{"formula": "SrAl2Si2", "sg": "P-3m1", "xc": "PBE+D3(BJ)", "average DOS within approximately ±0.4 eV of the Fermi level [states/eV per atom]": 0.144}